breakup of surface-bound CH3CCH into surface-bound CH3CC and H fragments on (021)-oriented, Si-terminated C49 TiSi2 (crystal axes chosen so that a < c < b); rev-vdW-DF2 (remark: not checked against measurements); reaction energy E_rxn, non-interacting separate adsorbates 0.02 eV
the reaction Al(C2H5)2(acac)* → Al(C2H5)2* + acac* on Al-terminated θ-CuAl2(001), acac: acetylacetonate; rev-vdW-DF2 (remark: this method puts whole depositions too far uphill; the surface itself rearranges); reaction energy E_rxn, non-interacting separate adsorbates 0.49 eV
surface step Ru(CO)2(ads) → Ru(CO)(ads) + CO(ads) on CsCl-structured RuSi(110) with mixed Ru/Si termination; optB88-vdW//rev-vdW-DF2 (remark: this method puts whole depositions too far uphill); reaction energy E_rxn, non-interacting separate adsorbates 0.41 eV
dissociation of adsorbed SiClI2 into adsorbed SiClI and an adsorbed I atom on Ni-terminated δ-Ni2Si(100) (axes b < a < c); rev-vdW-DF2 (remark: not checked against measurements; a bond is so stretched that an adsorbate may be little more than its pieces; an adsorbate has partly split); reaction energy E_rxn, non-interacting separate adsorbates -0.62 eV
reaction CNH2* → NH2* + C* on Si-terminated TiSi(210) (axes b < c < a); optB88-vdW//rev-vdW-DF2 (remark: not checked against measurements; the surface itself rearranges); reaction energy E_rxn, non-interacting separate adsorbates 0.12 eV
reaction Co(Cp)* → Co* + (Cp)* on Si-terminated CoSi2(111); r2SCAN+rVV10//rev-vdW-DF2 (remark: this method puts whole depositions too far uphill); reaction energy E_rxn, non-interacting separate adsorbates 0.91 eV
clean Ru(0001), reaction [C4H9S]* + HfI4 → I* + [C4H9S]HfI3 at a full inhibitor layer of butanethiol (bound by BuSH → C4H9S* + ½ H2; 5.7 per nm²), 1.57 nm² supercell; optB88-vdW//r2SCAN+rVV10 (remark: not checked against measurements); ΔE_r for forming the adsorbed products from the non-interacting reactants -0.56 eV
bare Mo(110), reaction Hf(NEtMe)4 → C12H31HfN4* + H* (by C-H scission; Hf(NEtMe)4 = tetrakis(ethylmethylamido)hafnium), 1.12 nm² cell; rev-vdW-DF2//r2SCAN+rVV10 (remark: not checked against measurements); ΔE_r for forming the adsorbed products from the non-interacting reactants -3.65 eV
clean Pt(111), reaction MoCl5 → MoCl4* + Cl* at a full inhibitor layer of aniline (bound by aniline → aniline*; 1.8 per nm²), less one molecule per cell,, 1.67 nm² supercell; rev-vdW-DF2//r2SCAN+rVV10 (remark: not checked against measurements; its electronic state is in doubt); ΔE_r for forming the adsorbed products from the non-interacting reactants -3.10 eV
methyl-functionalized amorphous SiO2 (model of SiOCH) with 2.8 Si-CH3/nm² and 1.4 OH/nm², reaction O-H* + Ru(cymene)(chd) → O-Ru(chd)(cymene·H)* (Ru(cymene)(chd) = (1,3-cyclohexadiene)(p-cymene)ruthenium), 1.45 nm² supercell; optB88-vdW//r2SCAN+rVV10 (remark: not checked against measurements; one patch of a glass that a learned potential made; the slab may have a lower form); ΔE_r for forming the adsorbed products from the non-interacting reactants -0.56 eV
reaction SiF2I2(a) → SiFI2(a) + F(a) on PtSi(011), Si termination, b < a < c axis convention; r2SCAN+rVV10//rev-vdW-DF2 (remark: not checked against measurements); reaction energy E_rxn, non-interacting separate adsorbates -1.55 eV
cyclo[CH2CH2CH2CH2CH2CH]* + * → cyclo[CH2CH2CH2CH2CHCH]* + H* over Rh(211); rev-vdW-DF2 (remark: not checked against measurements); reaction energy E_rxn, non-interacting separate adsorbates -0.58 eV
clean Si(001)-(2×1) apart from the reaction site, reaction Ge2H5* → GeH2* + GeH3* (decomposition of an adsorbed fragment; the group's GeH3 moves to a surface Si atom that is bonded to its site, and its Ge atom bonds to a surface Si atom that is bonded to its site) at neighbouring atoms of two dimers in one row (Si-Ge2H5 and Si-H), 2.36 nm² surface cell; r2SCAN+rVV10 (remark: not checked against measurements); energy of reaction to the product, lowest-energy site found -1.09 eV
amorphous HfO2 surface bearing 6.7 OH groups per nm², reaction OH* + BuCCH → C6H9* + H2O (BuCCH = 1-hexyne), 1.19 nm² supercell; optB88-vdW//r2SCAN+rVV10 (remark: not checked against measurements; one patch of a glass that a learned potential made); ΔE_r for forming the adsorbed products from the non-interacting reactants -0.32 eV; reaction energy between isolated reactants and isolated products 0.56 eV; E_des of the gaseous product 0.88 eV
the reaction Ir(C2H4)2(acac)* + O* → Ir(C2H4)2* + CH3C(O)2CHC(CH3)O* on Ir(111), acac: acetylacetonate; optB88-vdW//rev-vdW-DF2 (remark: this method puts whole depositions too far uphill); reaction energy E_rxn, non-interacting separate adsorbates -0.28 eV
H-terminated Ge(100)-(2×1), one H per surface dimer atom, reaction PH3 → PH2* + H*, 1.28 nm² supercell; rev-vdW-DF2//r2SCAN+rVV10 (remark: not checked against measurements); ΔE_r for forming the adsorbed products from the non-interacting reactants -0.12 eV